When Cu3Hf3InMg3Zn2 (No. 44) is calculated with HSE06, the density of states within about 0.4 eV of the Fermi level is 0.311 states/eV per atom and the energy of mixing from MgHfCuZn and MgHfCuIn in the F-43m structure is -1.999 meV/atom.
We ran r2SCAN on Cu2InRh (No. 65) and found that its density of states within about 0.4 eV of the Fermi level is 0.272 states/eV per atom.
We ran HSEsol on rock-salt lanthanum monoselenide (No. 225) and found that its density of states within about 0.4 eV of the Fermi level is 0.402 states/eV per atom.
When L12 TiAl3 (Pm-3m) is calculated with PBEsol, the density of states within about 0.4 eV of the Fermi level is 0.567 states/eV per atom, the shear modulus (Hill average) is 74.56 GPa, the Young's modulus (Hill average) is 183.0 GPa, the elastic constant C11 is 199.2 GPa, the elastic constant C12 is 68.22 GPa and the elastic constant C44 is 81.31 GPa. In the lab, TiAl3 (tI8, I4/mmm) shows a shear modulus of 93 GPa (polycrystal, average of single-crystal constants). In the lab, TiAl3 (I4/mmm) shows a Young's modulus of 215 GPa.
When F6NbV (No. 139) (-0.5% uniaxial deformation along [110]) is calculated with PBEsol, the density of states within about 0.4 eV of the Fermi level is 0.523 states/eV per atom, the highest zone-centre vibration of the computed cell is 553.4 cm⁻¹, the largest spin moment on one atom is 1.978 μB, the energy relative to the unstrained cell is 0.311 meV/atom and the uniaxial stress, positive in tension is -1.278 GPa.
When A15 GeMo3 is calculated with vdW-DF-cx, the density of states within about 0.4 eV of the Fermi level is 0.483 states/eV per atom.
We ran optB88-vdW on C2LaMo2 (No. 139) and found that its density of states within about 0.4 eV of the Fermi level is 0.518 states/eV per atom.
When Ta5W (No. 10) is calculated with PBEsol, the density of states within about 0.4 eV of the Fermi level is 1.120 states/eV per atom and the highest zone-centre vibration of the computed cell is 179.8 cm⁻¹.
When HfZr3Ti2N6 (P-3m1) is calculated with HSE12, the density of states within about 0.4 eV of the Fermi level is 0.275 states/eV per atom.
We ran LDA on C3SSe2Y6 (No. 12) (+1.5% (001) biaxial strain, out-of-plane dimension fixed) and found that its density of states within about 0.4 eV of the Fermi level is 0.143 states/eV per atom.
When BNi2Rh3Ti3 (No. 189) is calculated with PBEsol, the density of states within about 0.4 eV of the Fermi level is 0.507 states/eV per atom, the shear modulus (Hill average) is 110.2 GPa, the Young's modulus (Hill average) is 285.2 GPa, the elastic constant C11 is 394.5 GPa, the elastic constant C12 is 172.6 GPa and the elastic constant C13 is 138.5 GPa.
We ran BEEF-vdW on O8Ta2TiV (No. 44) and found that its density of states within about 0.4 eV of the Fermi level is 0.387 states/eV per atom, its spin polarisation near the Fermi level is 86.80 % and its largest spin moment on one atom is 2.104 μB.
When Ir5Pt (P4/mmm) is calculated with r2SCAN, the density of states within about 0.4 eV of the Fermi level is 1.004 states/eV per atom.
When FeTi4Zn (No. 123) is calculated with r²SCAN+rVV10, the density of states within about 0.4 eV of the Fermi level is 0.723 states/eV per atom.
We ran r2SCAN on copper germanium telluride (No. 157) and found that its density of states within about 0.4 eV of the Fermi level is 0.454 states/eV per atom.
We ran r2SCAN on HfIn3N4 (No. 221) and found that its density of states within about 0.4 eV of the Fermi level is 0.254 states/eV per atom, its highest zone-centre vibration of the computed cell is 479.1 cm⁻¹ and its energy of mixing from HfN and InN in the Fm-3m structure is 151.9 meV/atom.
We ran vdW-DF3-opt1 on YZr3Co6Al2 (R3m) and found that its density of states within about 0.4 eV of the Fermi level is 1.041 states/eV per atom and its energy of mixing from Zr2Co3Al and Y2Co3Al in the R-3m structure is 18.39 meV/atom.
When CaGaMg3Sr (No. 160) is calculated with HSE03, the density of states within about 0.4 eV of the Fermi level is 0.567 states/eV per atom and the highest zone-centre vibration of the computed cell is 280.0 cm⁻¹.
When Mg3Hf5ZrN3 (Cm) is calculated with OFR2, the density of states within about 0.4 eV of the Fermi level is 0.533 states/eV per atom.
We ran HISS on Ag4AlIn3Sc4 (No. 44) and found that its density of states within about 0.4 eV of the Fermi level is 0.483 states/eV per atom and its energy of mixing from ScAgIn and ScAgAl in the P-6m2 structure is 2.594 meV/atom.
When Ga4HfSb4Zr3 (No. 107) is calculated with HSE06, the density of states within about 0.4 eV of the Fermi level is 0.523 states/eV per atom.
We ran HSE06 on FeMoNbW (No. 44) and found that its density of states within about 0.4 eV of the Fermi level is 0.541 states/eV per atom, its spin polarisation near the Fermi level is 18.41 % and its largest spin moment on one atom is 3.067 μB.
When ordered YAs0.25Sb0.75 (No. 65) is calculated with PBEsol, the density of states within about 0.4 eV of the Fermi level is 0.171 states/eV per atom, the shear modulus (Hill average) is 40.81 GPa, the Young's modulus (Hill average) is 102.4 GPa, the Poisson's ratio (Hill average) is 0.254, the longitudinal speed of sound in a polycrystal is 4.528 km/s and the transverse speed of sound in a polycrystal is 2.600 km/s.
We ran PBEsol on Ta3Ir6CuAu2 (Immm) and found that its density of states within about 0.4 eV of the Fermi level is 0.619 states/eV per atom, its shear modulus (Hill average) is 131.2 GPa, its Young's modulus (Hill average) is 342.9 GPa, its highest zone-centre vibration of the computed cell is 198.8 cm⁻¹, its energy of mixing from TaIr2Cu and TaIr2Au in the I4/mmm structure is 1.127 meV/atom and its Poisson's ratio (Hill average) is 0.306.